Computed values

Formula  Symmetry  Case  Method  Remark  Result
cubic ScRh₂In  Fm3̄m  -  PBEsol  -  lowest optical phonon frequency at Γ (imaginary shown as negative) 166.2 cm-1
hexagonal Rb₂AgAuTe₂  P6̄m2  on the lattice of K2AgAuTe2  MACE-MPA-0 (machine-learned potential)  -  lowest optical phonon frequency at Γ (imaginary shown as negative) 32.12 cm-1
cubic BN  F4̄3m  +1.5% shear strain between [110] and [001]  PBEsol  -  lowest optical phonon frequency at Γ (imaginary shown as negative) 1026 cm-1
rhombohedral AlZn₃  R3̄m  -  PBEsol  doubtful: the cells may differ in a second way, such as a distortion that only some of them made, so their differences needn't come from the stated change  lowest optical phonon frequency at Γ (imaginary shown as negative) 107.2 cm-1
rhombohedral Mg₆SeTe₅  R3  +3% biaxial strain in the (10-10) plane, other dimensions held  PBEsol  -  lowest optical phonon frequency at Γ (imaginary shown as negative) 42.49 cm-1
monoclinic AuAg₂  C2/m  -2.25% biaxial strain in the (001) plane  r²SCAN  -  lowest optical phonon frequency at Γ (imaginary shown as negative) 46.03 cm-1
tetragonal Ta₂MoIr  P4/mmm  on the lattice of Ta2MoCo  r²SCAN  doubtful: differences from other cells or methods may come from unequal k-meshes, smearings or other settings  lowest optical phonon frequency at Γ (imaginary shown as negative) 119.9 cm-1
YSn2N3  P-3m1  -  HISS  -  lowest optical phonon frequency at Γ (imaginary shown as negative) -803.9 cm-1
tetragonal HfTe  I4₁md  -  r²SCAN  -  lowest optical phonon frequency at Γ (imaginary shown as negative) 92.83 cm-1
AgCuAl2S4  I-4  -  r²SCAN  -  lowest optical phonon frequency at Γ (imaginary shown as negative) 55.79 cm-1; phonon thermal conductivity perpendicular to the c-axis at 300 K 2.309 W m-1 K-1
BaSrZr2O6  Imm2  -  SevenNet-l3i5+D3(BJ) (machine-learned potential)  -  lowest optical phonon frequency at Γ (imaginary shown as negative) -28.03 cm-1
rhombohedral In₂Al₂P₃As  R3m  +1.5% biaxial strain in the (0001) plane  r²SCAN  -  lowest optical phonon frequency at Γ (imaginary shown as negative) 43.34 cm-1
tetragonal PtPdSi₄  P4/mmm  -  PBEsol  -  lowest optical phonon frequency at Γ (imaginary shown as negative) 87.16 cm-1
rhombohedral B₃AlAsSb₃  R3m  on the lattice of B3AlPSb3  r²SCAN  -  lowest optical phonon frequency at Γ (imaginary shown as negative) 47.92 cm-1
BaOsAsO6  P312  -  PBEsol  not the ground state; doubtful  lowest optical phonon frequency at Γ (imaginary shown as negative) 85.01 cm-1
In2Al5As4Bi3  R3m  +1.6% uniaxial strain along [1-100]  MACE-MPA-0 (machine-learned potential)  -  lowest optical phonon frequency at Γ (imaginary shown as negative) 18.22 cm-1